Calculated properties

crystal & symmetry & case & functional & remark & result \\
\hline
gaseous Si(CH2Ph)(OMe)3 & - & name: (benzyl)trimethoxysilane & G0W0@ωB97X-D3(BJ)//ωB97X-D3(BJ) & - & negative of the energy of occupied level 1 relative to vacuum, counted from the highest, degenerate levels grouped 8.6 eV; negative of the energy of occupied level 2 relative to vacuum, counted from the highest, degenerate levels grouped 9.1 eV; negative of the energy of occupied level 3 relative to vacuum, counted from the highest, degenerate levels grouped 10.7 eV; negative of the energy of occupied level 4 relative to vacuum, counted from the highest, degenerate levels grouped 11.0 eV; negative of the energy of occupied level 5 relative to vacuum, counted from the highest, degenerate levels grouped 11.5 eV; negative of the energy of occupied level 6 relative to vacuum, counted from the highest, degenerate levels grouped 12.0 eV \\
theta-Al$_{2}$O$_{3}$ & - & Si-on-Al substitution neighboring a Mg-on-Al substitution (SiAl–MgAl), charge +1, spin 1/2, on the Al site with 4 O at a mean 1.77 Å and the Al site with 6 O at a mean 1.93 Å, about C1 symmetry, nucleus: O with 3 Al at 1.77 to 1.90 Å, 3.09 Å from the atom with the most spin & r2SCAN on HSE06 geometries & HSE06, which gave the structure, may spread the hole too far; in a test radical the isotropic part was over 25% off the all-electron value & ¹⁷O Fermi contact term -6.24 MHz; uniaxial hyperfine constant b of the oxygen-17 nucleus (A∥ = a + 2b) -7.25 MHz \\
OH-terminated α-quartz SiO$_{2}$(0001) (9.7 geminal silanols/nm²) & - & etch step (*O)2SiF(OH) + HF(g) + NH3(g) → (*O)SiF2(OH) + *OH + NH3(g) (HF breaking the Si-O back bond, with NH3 as the proton's relay), simulation cell with a 1.44 nm² cross-section parallel to the surface & r2SCAN+rVV10 & not checked against measurements & ΔE (separated reactants → separated products) -0.40 eV; reaction energy to the adsorbed products, referenced to the separated reactants, excluding desorption -0.54 eV; E$_{des}$ of the gaseous product 0.14 eV \\
Sb$_{2}$Te$_{3}$ & - & antimony recoil atom, tetradymite, CN = 6 (Te), 140-atom cell, T = 0 K, r2SCAN+rVV10 cell parameters, knock-on direction ≈3° off [11$\bar{2}$0] and 43° off the line to a bonded neighbour, straight path missing the Sb atom 4.3 Å ahead by 0.2 Å, E$_{PKA}$ = 7.57 eV, single trajectory & r2SCAN molecular dynamics & - & instantaneous KE of the primary recoil (t = 865.28 fs) 0.05 eV \\
O-modified Ru(0001) (5.3 O nm⁻² added to the bare surface) & - & recoil ejection of Ru from the surface, Ru given 11.19 eV along the outward surface normal, 9 Ru-Ru and 2 Ru-O bonds to the rest of the surface, Δz = 1.21 Å below the highest atom, 0.76 nm² cell, 0 K, single run & r2SCAN molecular dynamics & - & ΔE$_{pot}$ at 111.2 fs 8.70 eV; ΔE$_{pot}$ at 144.2 fs 9.31 eV; ΔE$_{pot}$ at 186.2 fs 9.82 eV \\
excess nitrogen atom in a-W$_{36}$Si$_{14}$N$_{50}$ & - & one supercell, top saddle on the easiest periodic (endless) path, surrounded by W at 1.86, 1.99, 2.10, 2.23 Å, no zero-point energy & PBEsol on rescaled r2SCAN geometries & not checked against measurements; one hop may have a higher saddle; exchange with the host's own atoms wasn't searched, and may be easier; for H in metallic glasses such barriers are mostly above the measured ones; a learned potential made the glass & E$_{a}$,perm (per atom, vs. N$_{2}$ gas) 1.32 eV; E$_{a}$,diff 2.70 eV \\
Sn on B's site beside O on N's site in free-standing monolayer h-BN & - & - & HSE06 hybrid DFT & such sites, shapes and spins missed their lab check & Bader charge on Sn (q = -1) 0.57 e; nearest-neighbor O–B distance in charge state -1 1.38 Å; Bader charge on O (q = -1) -1.65 e \\
Zn$_{4}$SeS$_{3}$ & P$\bar{4}$3m & As-on-Zn substitution (AsZn), atomically ordered alloy & r2SCAN with HSE06 band edges & - & minimum stable charge state -1 e \\
pristine Mo(110) & - & surface Mo atom (bonded to H and 10 Mo, and to C of the adsorbate; level with the adsorbate-free surface's top heavy atom) beside intact adsorbed MgCp2, adsorbed at a surface density of 0.89 × 10¹⁴ per cm² & RPBE ΔSCF on r2SCAN+rVV10 geometries & its lab check passed, but had no case like this; partly dissociated, with a bond stretched by over 18% & Mo 3d5/2 BE (vs. E$_{F}$, one-point calibration to experiment) 227.70 eV; XPS chemical shift of Mo 3d5/2 from the substrate component -0.19 eV \\
substrate-free ultrathin film of anatase-type TiO$_{2}$ (parent space group I41/amd, (101) orientation, 6 cation layers) & - & 1 Y_Ti and 1 H_i in a bare 2×1 cell of 39 Å², dopants in the first subsurface cation layer & one-shot HSE06 on r2SCAN+rVV10 orbitals and geometries & the same calculation in r2SCAN+rVV10 missed its lab check & segregation energy ΔE$_{seg}$ (zero for Y at the film centre, negative = more stable) -0.094 eV per Y \\
excess sulfur atom in a-Ta$_{36}$Si$_{14}$N$_{50}$ & - & single cell, lowest-energy site, Ta neighbors at 2.43, 2.48, 2.50 and 2.64 Å, no ZPE & PBEsol on rescaled r2SCAN geometries & not checked against measurements; a most stable site has a host atom moved to another place, and a lower one may have been missed; a learned potential made the glass & E$_{sol}$ (most stable site, per atom, vs. triplet S$_{2}$ gas) -2.62 eV \\
Si atom inserted into amorphous Ta$_{4}$N$_{5}$ & - & initial guess: largest voids, structure relaxed, mean across sites & PBEsol on r2SCAN geometries & the same calculation in r2SCAN missed its lab check; a learned potential made the glass; single hops understate the barrier to diffusion & activation energy of the lowest-barrier elementary jump 0.92 eV \\
(0001) ZnO surface & P6$_{3}$mc & wurtzite, slab of 20.9 Å, 1×1 relaxed cell, 1.98 Å spacing between the cut planes, Zn termination (O on the reverse face), first-layer Zn atom & r2SCAN meta-GGA & may depend on the slab's thickness & out-of-plane displacement Δz from the bulk site (positive outward) -0.11 Å; in-plane displacement from the bulk position 0.00 Å; Bader effective charge Q 1.06 e; shortest Zn-O interatomic distance 1.925 Å \\
SiO2 on Si0.5Ge0.5(001) strained to Si & - & Si dangling bond (backed by two Si and one Ge, a model of the Pb1 centre) near the interface, 1.0 Å into the Si0.5Ge0.5 from interface 1, total charge 0, reaction: Si-H → bare Si + H on a nearby anion & HISS + transition-state theory with a kT/h prefactor & one path at one site in one model; the same calculation in HSE06 missed its lab check & common logarithm of the forward rate coefficient in s⁻¹, with zero-point correction, at 125 °C -24.0; common logarithm of the forward rate coefficient in s⁻¹, with zero-point correction, at 400 °C -8.7 \\
free-standing (001) slab of monoclinic (P21/c) Hf$_{0.5}$Zr$_{0.5}$O$_{2}$ with 6 cation layers & - & Hf and Zr in alternate planes, 2×1 cell, bare, doped with 2 Nd for Hf and 1 O vacancy per 53 Å² cell, dopants in the second cation layer at the face with the lower vacuum level before doping & r2SCAN+rVV10 & this method missed its lab check; the doped film is only metastable; includes a move of the O vacancy to the surface & E$_{seg}$ (vs. film center, < 0 favorable) 0.046 eV per Nd \\
a free-standing (100) film of 8 cation layers cut from tetragonal (P42/nmc) Hf0.5Zr0.5O2 & - & indexed on a 3.6 × 3.6 × 5.2 Å cell, Hf and Zr in alternate planes, with 1 NH3 taken up on each face per 37 Å² cell & r2SCAN on r2SCAN+rVV10 geometries & not checked against measurements; it may have no barrier to the lower form; sensitive to the arrangement of H; only metastable & vacuum-level difference ΔE$_{vac}$ between the two sides (absolute value) 0.00 eV \\
amorphous indium-gallium oxide (1:2 In:Ga) & - & O atom (bonded to 3 Ga at 1.92 to 2.09 Å), defect-free, melt-quenched sample 5 & HSE06 on r2SCAN geometries & such values missed their lab check; a learned potential made the glass & ¹⁷O C_Q -3.51 MHz \\
amorphous InGaZnO4 (cooled at 270 K/ps) & - & Ga atom (bonded to 4 O; 3.77 Å from the defect) at interstitial H (charge +1; as a hydroxyl; nearest metals Zn at 2.6 Å, In at 2.6 Å, In at 2.7 Å, Zn at 2.9 Å and Ga at 3.2 Å) & r2SCAN meta-GGA & not checked against measurements; a learned potential made the glass; includes a lasting rearrangement of the glass; without the cell's charged background, about 0.2 eV higher per unit of positive charge; with the core hole its sign may differ & initial-state gallium 1s core-electron binding energy minus its mean value in the film without defects -0.40 eV; initial-state Ga 1s core-level binding energy shift relative to the same atom in the defect-free structure -0.21 eV \\
amorphous Ga-Zn oxide (Ga:Zn = 2:1) & - & Ga atom (bonded to 4 O; 3.89 Å from the defect) at interstitial H (charge +1; as a hydroxyl; nearest metals Ga at 2.2 Å, Ga at 2.4 Å, Ga at 2.6 Å, Ga at 3.1 Å and Zn at 3.3 Å) & HSE06 on r2SCAN geometries & such values missed their lab check; a learned potential made the glass & gallium-71 quadrupolar coupling C_Q 21.4 MHz \\
reaction 13/5 Ti5Si3(s) + SiCl4(g) → 11/5 Ti5Si4(s) + 2 TiCl2(s) & - & - & optB88-vdW//rev-vdW-DF2 & not checked against measurements & electronic energy of reaction -3.99 eV; Gibbs reaction energy at 200 °C, all gases at 1 bar each -2.81 eV; Gibbs reaction energy at 300 °C, all gases at 1 bar each -2.58 eV; Gibbs reaction energy at 400 °C, all gases at 1 bar each -2.36 eV \\
nitrogen dangling bond with three Ga neighbours plus an added F atom, near the interface of SiO$_{2}$ grown on the polar faces of GaN & - & in the GaN, 1.1 Å away from interface 2 with SiO$_{2}$, nitrogen face (000$\bar{1}$) & HSE06 hybrid DFT & one site in one model; a lower structure may be missing; the passivant doesn't stay bonded at the defect; the defect moves or rebonds away from this site; this method missed its lab check & Fermi level position above the GaN VBM where the stable charge state changes between -1 and -2 2.28 eV \\
Nb$_{2}$N & P$\bar{3}$1m & interstitial C (C$_{i}$), another low-lying site, C displaces N and occupies its site, adjacent to 6 Nb (host N off the lattice sites), 0.03 Å from the nearest ideal N site & r2SCAN meta-GGA & - & partial charge on carbon from Bader analysis -1.92 e; V$_{Bader}$(C) 10.9 Å3 \\
unsupported 6-cation-layer (001) slab cleaved from ferroelectric o-ZrO$_{2}$ (Pca21) & - & polar axis ∥ c, per 1×2 cell of 53 Å²: 2 OH⁻ on the positive face, 2 H⁺ on the negative face, 1 Mg-for-Zr substitutions, 1 O vacancy, with Mg in the surface cation layer at the positive end of the polarization & r2SCAN on r2SCAN+rVV10 geometries & the same calculation in r2SCAN+rVV10 missed its lab check; the doped film is only metastable; includes a lasting rearrangement of the host; the doped film is only metastable with the dopants in the middle; includes a rearrangement of a face with the dopants in the middle & Mg segregation energy relative to the central layer of the film, negative for favorable segregation -0.256 eV per Mg \\
wet-etch step in which aqueous H$_{2}$F$_{3}$⁻ breaks the Si-N bond of the SiCN cluster model Si(CH$_{3}$)$_{3}$-NHSiH$_{3}$ & - & direct mechanism with no adduct intermediate, 3 additional explicit waters, etchant concentration 1 mol/L & ωB97M-V/C-PCM//B3LYP-D4 & this method missed its lab check; ωB97M-V's Si-N barriers are far below those from measured etch rates & effective activation Gibbs energy at 25 °C (maximum rise above the lowest preceding minimum, reactants included) 75.1 kJ mol⁻¹; per-bond log10 TST rate (rate in s⁻¹) for 1 M etchant at T = 25 °C -0.4 \\
wurtzite AlN & P6$_{3}$mc & Cr-on-Al substitution (CrAl), charge -2, spin 5/2, about C3v symmetry, nucleus: N with 3 Al at 1.82 Å and 1 Cr at 2.13 Å, 2.13 Å from the atom with the most spin & DD-PBE0 on HSE06 geometries & - & ¹⁴N Fermi contact hyperfine constant -1.43 MHz; ¹⁴N anisotropic hyperfine constant b (A∥ = a + 2b) -0.26 MHz; e²Qq/h (¹⁴N) 0.07 MHz; atomic spin population (Voronoi partitioning) 0.066 electrons \\
monoclinic HfO$_{2}$ & - & O vacancy neighboring a C-on-O substitution (VO–CO), 4-fold Hf-coordinated O site (mean distance 2.20 Å) and 3-fold Hf-coordinated O site (mean distance 2.08 Å), total magnetic moment 1 μB for q = +1 and 0 μB for q = 0 & HSE06 hybrid DFT & one charge is never the lowest (negative U); the host also self-traps holes; such energies were too low in their lab check & vertical emission energy for radiative hole capture at charge state 0 1.30 eV; vertical valence-band-to-defect transition energy, initial charge +1 3.37 eV \\
near-interface oxygen vacancy in the Al$_{2}$O$_{3}$/In-terminated InP(001) stack & - & 0.1 Å into the amorphous Al2O3 from interface 1, the upper cation-terminated (001) face of InP against Al2O3, at a site bonded to 1 Al + 2 In & HISS & one site in one model; a metastable level in HSE06; includes a wider rearrangement of the stack; not converged with the cell's size; a lower structure may be missing; the same calculation in HSE06 missed its lab check & Fermi level position above the InP VBM where the stable charge state changes between +2 and +1 0.77 eV \\
β-Ga$_{2}$O$_{3}$ & C2/m & Pd-on-Ga substitution (PdGa), charge 0, spin 1/2, on the Ga site with 6 O at a mean 2.00 Å, about C1 symmetry, nucleus: O with 3 Ga at 1.88 to 2.13 Å and 1 Pd at 2.00 Å, 2.0 Å from the atom with the most spin & HSE06 hybrid DFT & - & smallest-magnitude principal value of the ¹⁷O hyperfine tensor -8.55 MHz; principal component of A(¹⁷O) with the second-largest magnitude -8.62 MHz; largest-magnitude principal value of the ¹⁷O hyperfine tensor -16.4 MHz; core-polarization contribution to the ¹⁷O isotropic hyperfine coupling constant 1.34 MHz \\
gaseous GaCl(OMe) & - & name: chloro(methoxo)gallium & binary-encounter-Bethe (BEB) theory on G0W0 levels//ωB97X-D3(BJ) & not checked against measurements & total electron ionization cross section at 10 eV 0.0884 Å²; total electron ionization cross section at 12 eV 0.413 Å²; total electron ionization cross section at 15 eV 1.77 Å²; total electron ionization cross section at 20 eV 4.27 Å²; total electron ionization cross section at 30 eV 7.67 Å²; total electron ionization cross section at 50 eV 10.5 Å² \\
Ir & Fm$\bar{3}$m & ruthenium impurity atom on the (111) facet, ruthenium adatom in a threefold fcc hollow of the terrace, coverage of one atom per 8.1 Å of step, on unreconstructed vicinal (332) with terraces of width 12.5 Å and close-packed B steps exposing triangular microfacets & GGA-PBEsol & - & μ(Ru) 1.0 μB \\
clean MgO(100) & - & reaction H2 → H* + H* (dissociative adsorption), cell cross-section 1.41 nm² parallel to the surface & r2SCAN+rVV10 & - & ΔE$_{ZPE}$ of adsorption, prior to reaction 0.08 eV \\
vitreous GeS$_{2}$ & - & reaction Ge-S + NH3 → Ge-NH2 + H-S of one molecule with one Ge-S bond, for one 2.15 Å Ge–S bond chosen for its low-energy transition state, attacked Ge coordinated by 3 S, leaving S by 2 Ge, Ge–S–Ge angle 105° & r2SCAN+rVV10 & barely checked against measurements; a learned potential made the glass; probably about 0.2 eV too low, to judge by coupled cluster on molecules; the highest of 2 saddles & transition state energy E$_{TS}$ (referenced to the free gas and pristine glass) -0.29 eV; barrier to reaction from the molecule's energetically most favourable state beside the bond 1.67 eV \\